| compound | symmetry | system | method | ¹⁴N isotropic hyperfine coupling constant [MHz] | ¹⁴N anisotropic hyperfine constant b (A∥ = a + 2b) [MHz] | C_Q(¹⁴N) [MHz] | Voronoi atomic spin population ρ [electrons] |
|---|---|---|---|---|---|---|---|
| wurtzite AlN | P63mc | Be on Al's site next to Ti on Al's site, charge +1, spin 1/2, about Cs symmetry, nucleus: N with 4 Al at 1.89 to 1.90 Å, 2.89 Å from the atom with the most spin, mean of 2 alike | PBEsol on HSE06 geometries | 2.31 | 3.04 | 0.32 | 0.057 |